Calculations on Ca2Pt2Ge (No. 43) with MACE-MPA-0 (machine-learned potential) yield a polycrystalline shear modulus in the Voigt-Reuss-Hill approximation of 32.07 GPa, a polycrystalline Young's modulus (Hill) of 82.70 GPa, a Poisson's ratio (Hill) of 0.289, a v_L (polycrystal) of 3.618 km s⁻¹, a shear sound speed (polycrystalline) of 1.970 km s⁻¹ and a Θ_D (elastic) of 234.1 K.
Calculations on Sc2Hf3ZrAl6 (No. 44) with PET-OMAD-S (machine-learned potential) yield a polycrystalline shear modulus in the Voigt-Reuss-Hill approximation of 53.59 GPa, a polycrystalline Young's modulus (Hill) of 135.3 GPa, a highest Γ-point phonon frequency of the simulation cell of 321.1 cm^-1, a ScZr2Al3–ScHf2Al3 mixing energy (Imma endmembers as reference) of 0.896 meV atom⁻¹, a Poisson's ratio (Hill) of 0.262 and a v_L (polycrystal) of 5.041 km s⁻¹.
Calculations on PbCd3SeS3 (No. 8) with PET-MAD-S 1.6 (machine-learned potential) yield a polycrystalline shear modulus in the Voigt-Reuss-Hill approximation of 14.03 GPa, a polycrystalline Young's modulus (Hill) of 37.30 GPa, a highest Γ-point phonon frequency of the simulation cell of 316.2 cm^-1, a PbCd3S4–PbCd3Se4 mixing energy (Cm endmembers as reference) of 0.251 meV atom⁻¹, a Poisson's ratio (Hill) of 0.329 and a v_L (polycrystal) of 3.148 km s⁻¹.
With SevenNet-0 (machine-learned potential), we obtain for La5NS4 (No. 166) a polycrystalline shear modulus in the Voigt-Reuss-Hill approximation of 29.59 GPa, a polycrystalline Young's modulus (Hill) of 79.71 GPa, an elastic constant C11 of 117.0 GPa, an elastic constant C12 of 69.04 GPa, an elastic constant C13 of 72.27 GPa and an elastic constant C33 of 119.0 GPa.
Calculations on Ru4CoAl5 (No. 123) with MACE-MPA-0 (machine-learned potential) yield a polycrystalline shear modulus in the Voigt-Reuss-Hill approximation of 118.3 GPa, a polycrystalline Young's modulus (Hill) of 293.7 GPa, an elastic constant C11 of 343.1 GPa, an elastic constant C12 of 110.4 GPa, an elastic constant C13 of 110.4 GPa and an elastic constant C33 of 353.6 GPa.
With EAM (force field), we obtain for CoPt4Cu7 (No. 10) a polycrystalline shear modulus in the Voigt-Reuss-Hill approximation of 47.71 GPa, a polycrystalline Young's modulus (Hill) of 130.7 GPa, a highest Γ-point phonon frequency of the simulation cell of 264.0 cm^-1, a Co5Cu7–Pt5Cu7 mixing energy (Cmmm endmembers as reference) of -20.77 meV atom⁻¹, a Poisson's ratio (Hill) of 0.369 and a v_L (polycrystal) of 3.973 km s⁻¹.
Calculations on CrFe5Ni6 (No. 12) with MEAM (force field) yield a polycrystalline shear modulus in the Voigt-Reuss-Hill approximation of 53.62 GPa, a polycrystalline Young's modulus (Hill) of 146.5 GPa, a Poisson's ratio (Hill) of 0.366, a v_L (polycrystal) of 5.549 km s⁻¹, a shear sound speed (polycrystalline) of 2.551 km s⁻¹ and a Θ_D (elastic) of 379.4 K.
Calculations on SrMgAu5 (No. 119) with PET-OMAD-S (machine-learned potential) yield a polycrystalline shear modulus in the Voigt-Reuss-Hill approximation of 30.08 GPa, a polycrystalline Young's modulus (Hill) of 81.84 GPa, an elastic constant C11 of 142.2 GPa, an elastic constant C12 of 86.52 GPa, an elastic constant C13 of 62.89 GPa and an elastic constant C33 of 171.8 GPa.
With DFT (r2SCAN), we obtain for ZnSiAsP (I212121) a polycrystalline shear modulus in the Voigt-Reuss-Hill approximation of 54.37 GPa, a polycrystalline Young's modulus (Hill) of 134.7 GPa, a ZnSiP2–ZnSiAs2 mixing energy (I-42d endmembers as reference) of 8.074 meV atom⁻¹, a Poisson's ratio (Hill) of 0.238, a v_L (polycrystal) of 6.203 km s⁻¹ and a shear sound speed (polycrystalline) of 3.636 km s⁻¹.
With rVV10, we obtain for Sc2CF2 (P-3m1) a polycrystalline shear modulus in the Voigt-Reuss-Hill approximation of 59.04 GPa, a polycrystalline Young's modulus (Hill) of 142.6 GPa, an elastic constant C11 of 255.6 GPa, an elastic constant C12 of 73.17 GPa and an elastic constant C13 of 56.82 GPa.
With PET-OMat-S (machine-learned potential), we obtain for Ta3Nb2V2N7 (No. 156) a polycrystalline shear modulus in the Voigt-Reuss-Hill approximation of 210.0 GPa, a polycrystalline Young's modulus (Hill) of 516.8 GPa, an elastic constant C11 of 600.3 GPa, an elastic constant C12 of 171.2 GPa, an elastic constant C13 of 149.3 GPa and an elastic constant C33 of 748.1 GPa.
With MACE-MPA-0 (machine-learned potential), we obtain for Rh4Pd3PtO8 (No. 166) a polycrystalline shear modulus in the Voigt-Reuss-Hill approximation of 40.08 GPa, a polycrystalline Young's modulus (Hill) of 109.0 GPa, an elastic constant C11 of 160.0 GPa, an elastic constant C12 of 93.63 GPa, an elastic constant C13 of 100.3 GPa and an elastic constant C33 of 304.9 GPa.
Calculations on Ga2In2P3As (Cmm2) with DFT (PBEsol) yield a polycrystalline shear modulus in the Voigt-Reuss-Hill approximation of 38.48 GPa, a polycrystalline Young's modulus (Hill) of 97.80 GPa, a Poisson's ratio (Hill) of 0.271, a Vickers hardness H_V from an empirical formula of 5.810 GPa, a v_L (polycrystal) of 5.057 km s⁻¹ and a shear sound speed (polycrystalline) of 2.835 km s⁻¹.
Calculations on Ag3Cu7 (P4mm) with MEAM (force field) yield a polycrystalline shear modulus in the Voigt-Reuss-Hill approximation of 53.27 GPa, a polycrystalline Young's modulus (Hill) of 141.3 GPa, an elastic constant C11 of 217.3 GPa, an elastic constant C12 of 85.17 GPa, an elastic constant C13 of 115.5 GPa and an elastic constant C33 of 157.7 GPa.
Calculations on Ga2PbBr6 (No. 146) with MACE-MPA-0+D3(BJ) (machine-learned potential) yield a polycrystalline shear modulus in the Voigt-Reuss-Hill approximation of 5.55 GPa, a polycrystalline Young's modulus (Hill) of 13.73 GPa, an elastic constant C11 of 18.02 GPa, an elastic constant C12 of 5.02 GPa, an elastic constant C13 of 2.63 GPa and an elastic constant C33 of 21.54 GPa.
With DFT-LDA, we obtain for Be4FeSi (No. 216) a polycrystalline shear modulus in the Voigt-Reuss-Hill approximation of 173.2 GPa, a polycrystalline Young's modulus (Hill) of 400.7 GPa, an elastic constant C11 of 459.1 GPa and an elastic constant C12 of 62.07 GPa.